DFT results

* 4H-silicon carbide (P6₃mc), mercury substitutional on silicon (Hg(Si)), 4H polytype, charge -1, spin 1/2, on the hexagonal site of Si, about C1 symmetry, nucleus: C with 4 Si at 1.87 to 1.89 Å, 6.41 Å from the atom with the most spin: HSE06 ¹³C hyperfine A-tensor eigenvalue closest to zero 2.99 MHz, middle principal component of the carbon-13 HFC tensor (ordered by magnitude) 3.07 MHz, ¹³C hyperfine tensor eigenvalue with the largest absolute value 21.4 MHz, core spin-polarisation contribution to the ¹³C Fermi contact term -6.92 MHz
* (2×1)-reconstructed bare diamond(100) surface with unbuckled dimers, C atom (in CH3O; bonded to 3 H and O) of reacted MeOH (split into CH3O (on C) and H (on C)), adsorption density 0.99 nm⁻²: HSE06 ΔSCF on r²SCAN+rVV10 geometries (remark: not checked against measurements; other products may be lower) C 1s binding energy shift relative to C bonded to 3 H and O in gas-phase methanol -0.83 eV
* α-cristobalite SiO2(101) with 4.9 single silanols per nm², those unreacted O-H bonds that were held in place (2 per cell) around the step O-H* + Hf(OMe)4 → O-Hf(OMe)3* + MeOH, 1.6 nm² cell: finite-field PBEsol (remark: not checked against measurements; the product may have lower forms; each bond is taken as a local mode) total integrated IR intensity of their stretching bands after the step (out-of-plane polarization) 19 km/mol
* Al₇BN₈ (Cm), niobium substitutional on aluminum (Nb(Al)), alloy with ordered site occupancy, 4b crystallographic site with 4 adjacent nitrogen atoms, 1.90 Å away on average: r²SCAN with HSE06 band edges zero-phonon line (ZPL) for hole capture at q = +1 2.95 eV, lattice relaxation energy for hole capture by the +1 charge state 1.16 eV, mean phonon energy Eph for capture of a hole by the +1 charge state 69 meV, HR factor S, lower limit (h⁺ capture, charge state +1) 16.8, classical barrier height Eb for nonradiative h⁺ capture at q = +1 0.69 eV, FWHM at 300 K of the luminescence from hole capture by a centre of charge +1 0.71 eV
* amorphous oxide with a metal composition of In:Ga:Zn = 3:1:1, 13 O atoms (those within 4 Å of the defect) at an O vacancy holding one H (charge -1; as H on metal; the missing O was bonded to 2 In and 2 Zn; nearest metals Zn at 1.9 Å, In at 2.2 Å, In at 2.3 Å, Zn at 2.3 Å and Zn at 3.0 Å): r²SCAN (remark: not checked against measurements; a learned potential made the glass; it may ionize in a larger cell; metals trap two of the electrons, and in HSE06 such forms are almost never as stable as charge +1; without the cell's charged background, about 0.2 eV higher per unit of positive charge) average defect-induced change in the initial-state O 1s binding energy of the same atoms 0.00 eV
* aqueous cleavage of the Si-O bond of SiF-O at a corner of the prism Si6O9, on the edge between its two triangles, whose other corners bear H (a cluster model of SiO2) by water (helped by H3PO4), associative attack at 1 molar etchant, with 3 more water molecules included explicitly: ωB97M-V/SMD//B3LYP-D4 (remark: this method missed its lab check) electronic complexation energy (reactant complex minus separated reactants) -27.2 kJ/mol, electronic energy of transition state 1 (silicon–oxygen bond formation) referenced to the infinitely separated reactants -10.5 kJ/mol, Eel(INT1, adduct) − Eel(separated reactants) -15.6 kJ/mol, electronic energy of the second transition state (hydrogen transfer) with respect to the isolated reactants -12.5 kJ/mol, relative electronic energy of the second intermediate (adduct, separated reactants set to zero) -19.3 kJ/mol, ΔE_elec of TS3 relative to the reactant asymptote, Si-O bond rupture and 2 H transfers 19.1 kJ/mol
* Si–N bond-breaking step in wet etching of silicon nitride by aqueous H₃PO₄ (Si(OH)-NH at one corner of a Si₄(NH)₆ cage cluster, H at the others), associative attack at 1 molar etchant, with 3 more water molecules included explicitly: PBE0-D3(BJ)/SMD//B3LYP-D4 (remark: this method missed its lab check) ΔG of the first intermediate (adduct) vs. separated reactants at 25 °C -35.8 kJ/mol, ΔG(separated reactants → adduct Int2) at 25 °C -38.9 kJ/mol, ΔG‡(TS2, H transfer) measured from the separated reactants at 25 °C -40.5 kJ/mol, Gibbs energy ΔG at 25 °C of the third intermediate (an adduct) referenced to infinitely separated reactants -42.9 kJ/mol
* amorphous form of Ga₂O₃, O atom (bonded to 3 Ga; 3.51 Å from the defect) at an O vacancy with one H 2.1 Å away (charge -1; as H on metal; the missing O was bonded to 3 Ga; the metals nearest to the vacant site are Ga at 1.4 Å, Ga at 1.6 Å, Ga at 2.2 Å, Ga at 3.2 Å and Ga at 3.6 Å): r²SCAN (remark: not checked against measurements; a learned potential made the glass; metals trap two of the electrons; without the cell's charged background, about 0.2 eV higher per unit of positive charge; with the core hole its sign may differ) ΔEB(O 1s, initial state) with respect to the pristine-film O average -0.41 eV, O 1s BE shift (initial state only, same atom, defective minus pristine) -0.04 eV
* hydroxylated α-Al₂O₃(0001), with 15.3 bridging OH per nm², reaction O-H* + As(NMe2)3 → O-As(NMe2)2* + HNMe2 (first ligand exchange), cell area 1.37 nm²: RPBE//r²SCAN+rVV10 (remark: r2SCAN+rVV10 missed its lab check on barriers) forward barrier from the adsorbed state 1.52 eV, energy of the transition state with respect to the infinitely separated reactants 2.09 eV, reverse activation energy relative to the adsorbed products -0.05 eV
* gaseous Co(acac)(CO), name: (acetylacetonato)(carbonyl)cobalt: r²SCAN-D4//ωB97X-D3(BJ) (remark: not checked against measurements) vertical ionization potential 7.76 eV, AIE 7.34 eV, anion vertical electron detachment energy (VEDE) 1.37 eV
* SiHBr2 adsorbed on W(110): rev-vdW-DF2 (remark: some starts fell apart, so it may be short-lived) net Bader charge of the adsorbate -0.57 e, work function shift on adsorption at 1 adsorbate per 1.14 nm² 0.06 eV, highest harmonic wavenumber of the adsorbate 1490 cm-1
* cubic gallium(III) arsenide, carbon–arsenic complex (C(As)–As(Ga)), global-minimum configuration found for each charge state: r²SCAN trace of the relaxation volume tensor for q = +1, EF at the VBM -23.2 Å³, relaxation volume in charge state +1 with the Fermi level at the conduction band minimum -5.5 Å³, rate of change of the formation energy with equibiaxial tensile strain in (001), charge +1, Fermi level at the top of the valence band 120 meV/%, strain derivative of the defect formation energy for uniaxial stress along [110] (tensile strain positive), charge state +1, EF at the VBM, minimum over defect orientations 57 meV/%, upper limit over orientations of the formation energy vs. tensile strain slope, uniaxial stress along [110], charge +1, Fermi energy at the valence band edge 61 meV/%
* IrO2 (P42/mnm), B migration by the interstitial mechanism, in the slowest direction, within the (001) plane: r²SCAN + harmonic transition-state theory (remark: not checked against measurements; most of the impurity would be trapped at vacancies, so a measured diffusivity would be lower) log₁₀[D(100 °C)/(m² s⁻¹)] -46.5, log₁₀[D(400 °C)/(m² s⁻¹)] -28.4, log₁₀[D(800 °C)/(m² s⁻¹)] -20.0, apparent activation energy of the diffusion coefficient at 400 °C 3.01 eV, base-10 logarithm of the Arrhenius prefactor for diffusion in m²/s at 400 °C -5.9
* Sc-doped antipolar o-ZrO₂ (Pbca), Sc on 6.25% of cation sites, 1.56% compensating and 3.12% uncompensated V_O as fractions of O sites, no applied stress, one SQS realization with cell contents Zr₃₀Sc₂O₆₁: HSE06 on r²SCAN+rVV10 geometries (remark: not checked against measurements) calculated bandgap (counting any defect levels) 1.83 eV
* Mo (molybdenum) (Im-3m), substitutional iridium (Ir(Mo)): PBEsol on r²SCAN geometries (remark: not checked against measurements) Ir defect formation energy (reference: elemental bulk Ir) 0.34 eV
* F/NH-terminated β-Si₃N₄(0001) (6.0 F/nm², 6.0 NH/nm²), etch step (*N)2(*NH)SiF + COF2(g) → (*N)2SiF2 + *NH(COF) (COF2 breaking the Si-N back bond (to *NH)), cell area 1.50 nm²: HSE06-D3(BJ)//r²SCAN+rVV10 with a ωB97M-V cluster correction (remark: not checked against measurements) binding energy of the reactant to the surface (negative if bound) -0.29 eV, reaction energy from separated reactants to product 1.68 eV